- gas-phase reaction Si(CF3)(NMe2)3 → Si(NMe2)3 + CF3: ωB97M-V//PBE0-D3(BJ) enthalpy of bond dissociation at 298 K 404.6 kJ mol⁻¹, Gibbs free energy of reaction at 298 K and 1 bar 348 kJ mol⁻¹, Gibbs free energy of reaction at 500 K and 1 bar 308 kJ mol⁻¹, Gibbs free energy of reaction at 700 K and 1 bar 270 kJ mol⁻¹
- gas-phase reaction VF3 → VF2 + F: ωB97M(2)//PBE0-D3(BJ) enthalpy of bond dissociation at 298 K 502.6 kJ mol⁻¹
- gas-phase reaction Ta(OH)5 → Ta(OH)4 + OH: r2SCAN-D4//PBE0-D3(BJ) (remark: not checked against measurements) enthalpy of bond dissociation at 298 K 466.2 kJ mol⁻¹
- gas-phase reaction GaMe2(Me-amd) → GaMe(Me-amd) + Me, Me-amd: N,N'-dimethylacetamidinato: ωB97M-V//PBE0-D3(BJ) (remark: not checked against measurements) enthalpy of bond dissociation at 298 K 326.6 kJ mol⁻¹, Gibbs free energy of reaction at 298 K and 1 bar 278 kJ mol⁻¹, Gibbs free energy of reaction at 500 K and 1 bar 244 kJ mol⁻¹, Gibbs free energy of reaction at 700 K and 1 bar 210 kJ mol⁻¹
- gas-phase reaction ZrCl2(OiPr)2 → ZrCl(OiPr)2 + Cl: r2SCAN-D4//PBE0-D3(BJ) (remark: not checked against measurements) enthalpy of bond dissociation at 298 K 498.2 kJ mol⁻¹
- gas-phase reaction In(SiCl3)Cl2 → InCl2 + SiCl3: PBE0-D3(BJ) (remark: not checked against measurements) enthalpy of bond dissociation at 298 K 233.6 kJ mol⁻¹, reaction entropy at a temperature of 298 K and a pressure of 1 bar 167 J/(mol K)
- gas-phase reaction W(NMe2)5 → W(NMe2)4 + NMe2: r2SCAN-D4//PBE0-D3(BJ) (remark: not checked against measurements) enthalpy of bond dissociation at 298 K 198.1 kJ mol⁻¹
- the gas-phase reaction Hf(NMe2)3(OSiH3) → Hf(NMe2)3 + OSiH3: ωB97M-V//PBE0-D3(BJ) (remark: not checked against measurements) enthalpy of bond dissociation at 298 K 590.7 kJ mol⁻¹, Gibbs free energy of reaction at 298 K and 1 bar 542 kJ mol⁻¹, Gibbs free energy of reaction at 500 K and 1 bar 505 kJ mol⁻¹, Gibbs free energy of reaction at 700 K and 1 bar 468 kJ mol⁻¹
- gas-phase reaction GeMe3(OMe) → GeMe3 + OMe: ωB97M(2)//PBE0-D3(BJ) (remark: not checked against measurements) enthalpy of bond dissociation at 298 K 396.7 kJ mol⁻¹
- gas-phase reaction MoCl5(AsH3) → MoCl5 + AsH3: ωB97M-V//PBE0-D3(BJ) (remark: this method missed its lab check) enthalpy of bond dissociation at 298 K 41.8 kJ mol⁻¹, Gibbs free energy of reaction at 298 K and 1 bar 4 kJ mol⁻¹, Gibbs free energy of reaction at 500 K and 1 bar -23 kJ mol⁻¹, Gibbs free energy of reaction at 700 K and 1 bar -50 kJ mol⁻¹
- gas-phase reaction WOF4(AsH3) → WOF4 + AsH3: r2SCAN-D4//PBE0-D3(BJ) (remark: this method missed its lab check) enthalpy of bond dissociation at 298 K 31.8 kJ mol⁻¹
- gas-phase reaction Zr(NMe2)(OiPr)3 → Zr(NMe2)(OiPr)2 + OiPr: PBE0-D3(BJ) (remark: not checked against measurements) enthalpy of bond dissociation at 298 K 461.2 kJ mol⁻¹, reaction entropy at a temperature of 298 K and a pressure of 1 bar 192 J/(mol K)
- gas-phase reaction SnMe3Et → SnMe3 + Et: PBE0-D3(BJ) enthalpy of bond dissociation at 298 K 262.4 kJ mol⁻¹, reaction entropy at a temperature of 298 K and a pressure of 1 bar 180 J/(mol K)
- gas-phase reaction PCl2(OSiMe3) → PCl2 + OSiMe3: ωB97M(2)//PBE0-D3(BJ) (remark: not checked against measurements) enthalpy of bond dissociation at 298 K 435.1 kJ mol⁻¹
- gas-phase reaction GaMe3(NH3) → GaMe3 + NH3: r2SCAN-D4//PBE0-D3(BJ) (remark: this method missed its lab check) enthalpy of bond dissociation at 298 K 68.5 kJ mol⁻¹
- the gas-phase reaction TiCpF3 → TiCpF2 + F: CCSD(T)//PBE0-D3(BJ) enthalpy of bond dissociation at 298 K 517.1 kJ mol⁻¹
- gas-phase reaction Rh(MeCp)(C4H6) → Rh(C4H6) + MeCp, C4H6: butadiene: ωB97M(2)//PBE0-D3(BJ) (remark: not checked against measurements; far from the other functionals) enthalpy of bond dissociation at 298 K 472.8 kJ mol⁻¹
- gas-phase reaction Zr(NHtBu)4 → Zr(NHtBu)3 + NHtBu: PBE0-D3(BJ) (remark: not checked against measurements) enthalpy of bond dissociation at 298 K 373.9 kJ mol⁻¹, reaction entropy at a temperature of 298 K and a pressure of 1 bar 198 J/(mol K)
- gas-phase reaction MoCl4(NH2) → MoCl4 + NH2: r2SCAN-D4//PBE0-D3(BJ) (remark: not checked against measurements) enthalpy of bond dissociation at 298 K 219.9 kJ mol⁻¹
- gas-phase reaction TaF4(NH2) → TaF3(NH2) + F: CCSD(T)//PBE0-D3(BJ) enthalpy of bond dissociation at 298 K 612.2 kJ mol⁻¹
- gas-phase reaction SnH3(NHtBu) → SnH3 + NHtBu: CCSD(T)//PBE0-D3(BJ) (remark: not checked against measurements) enthalpy of bond dissociation at 298 K 287.6 kJ mol⁻¹
- gas-phase reaction GaMe2(O2CH) → GaMe2 + O2CH: ωB97M(2)//PBE0-D3(BJ) (remark: not checked against measurements) enthalpy of bond dissociation at 298 K 499.8 kJ mol⁻¹
- the gas-phase reaction Si(SiH3)(OMe)3 → Si(SiH3)(OMe)2 + OMe: PBE0-D3(BJ) (remark: not checked against measurements) enthalpy of bond dissociation at 298 K 460.3 kJ mol⁻¹, reaction entropy at a temperature of 298 K and a pressure of 1 bar 180 J/(mol K)
- gas-phase reaction MoO2(NEt2)2 → MoO2(NEt2) + NEt2: PBE0-D3(BJ) (remark: not checked against measurements) enthalpy of bond dissociation at 298 K 318.8 kJ mol⁻¹, reaction entropy at a temperature of 298 K and a pressure of 1 bar 211 J/(mol K)
- the gas-phase reaction Cu(hfac)2(CO) → Cu(hfac)2 + CO, hfac: hexafluoroacetylacetonato: ωB97M(2)//PBE0-D3(BJ) (remark: this method missed its lab check; a ligand is only loosely held) enthalpy of bond dissociation at 298 K 13.9 kJ mol⁻¹
- gas-phase reaction Hf(NMe2)4(NCMe) → Hf(NMe2)4 + MeCN, NCMe: acetonitrile: PBE0-D3(BJ) (remark: not checked against measurements) enthalpy of bond dissociation at 298 K 26.1 kJ mol⁻¹, reaction entropy at a temperature of 298 K and a pressure of 1 bar 147 J/(mol K)
- gas-phase reaction VBr2 → VBr + Br: CCSD(T)//PBE0-D3(BJ) (remark: the program warned about an electronic state; a large T1 diagnostic) enthalpy of bond dissociation at 298 K 408.6 kJ mol⁻¹
- the gas-phase reaction SnCl3(OtBu) → SnCl2(OtBu) + Cl: r2SCAN-D4//PBE0-D3(BJ) enthalpy of bond dissociation at 298 K 343.2 kJ mol⁻¹
- gas-phase reaction CH2F2 → CHF2 + H: r2SCAN-D4//PBE0-D3(BJ) enthalpy of bond dissociation at 298 K 399.9 kJ mol⁻¹
- the gas-phase reaction La(NEtMe)3 → La(NEtMe)2 + NEtMe: ωB97M-V//PBE0-D3(BJ) (remark: not checked against measurements) enthalpy of bond dissociation at 298 K 340.3 kJ mol⁻¹, Gibbs free energy of reaction at 298 K and 1 bar 281 kJ mol⁻¹, Gibbs free energy of reaction at 500 K and 1 bar 238 kJ mol⁻¹, Gibbs free energy of reaction at 700 K and 1 bar 197 kJ mol⁻¹
- the gas-phase reaction Pd(PF3)3 → Pd(PF3)2 + PF3: ωB97M(2)//PBE0-D3(BJ) (remark: not checked against measurements) enthalpy of bond dissociation at 298 K 102.1 kJ mol⁻¹
- gas-phase reaction Zn(iBu)Cl → ZnCl + iBu: r2SCAN-D4//PBE0-D3(BJ) (remark: the same calculation in ωB97M-V missed its lab check) enthalpy of bond dissociation at 298 K 279.7 kJ mol⁻¹